First-principles data

Cr<sub>2</sub>C [P-31m]
functional: DFT-PBE
density: 6.518 g/cm³
mean distance to the nearest neighbour: 1.952 Å
lattice constant a: 4.844 Å
lattice constant c: 4.363 Å
mean distance from the Cr site to its 3 nearest neighbours: 1.953 Å

alpha-Ga<sub>2</sub>O<sub>3</sub>
functional: DFT-PBEsol
hole mass (harmonic mean over directions): 1.372 m_e

Ba<sub>3</sub>Mn<sub>4</sub>Bi<sub>6</sub>Sb<sub>2</sub> [Pbam]
functional: DFT-PBE
calculated gap between filled and empty bands at the mesh's k-points, which can be wider than the band gap (0 if under 0.1 eV): 0.00 eV

CoPd3Ni2 [C2/m], -4.5% uniaxial strain along [001]
functional: DFT (LDA)
density of states within about 0.2 eV of the Fermi level: 1.304 states/eV per atom
spin polarisation near the Fermi level: -68.05 %
largest spin moment on one atom: 1.843 μB
energy relative to the unstrained cell: 21.54 meV/atom
uniaxial stress, positive in tension: -11.79 GPa

H-LaBO<sub>3</sub> [P2<sub>1</sub>/m], under uniaxial strain of +1% in the [001] direction
functional: PBE+D3
hole mass (harmonic mean over directions): 1.443 m_e
energy relative to the unstrained cell: 0.289 meV/atom
uniaxial stress, positive in tension: 0.687 GPa

TaWN<sub>2</sub> [Pmm2], +0.75% biaxial strain parallel to (001)
functional: DFT-r2SCAN
volume: 10.6 Å³ per atom

Al<sub>2</sub>AsN [Cm], +1% biaxial strain parallel to (010)
functional: DFT-PBEsol
density of states within about 0.2 eV of the Fermi level: 0.060 states/eV per atom
energy relative to the unstrained cell: 1.571 meV/atom
mean in-plane stress, positive in tension: 1.530 GPa

Y<sub>3</sub>In<sub>5</sub>N<sub>8</sub> [Cmm2]
functional: rVV10
mean electron mass: 0.18 electron masses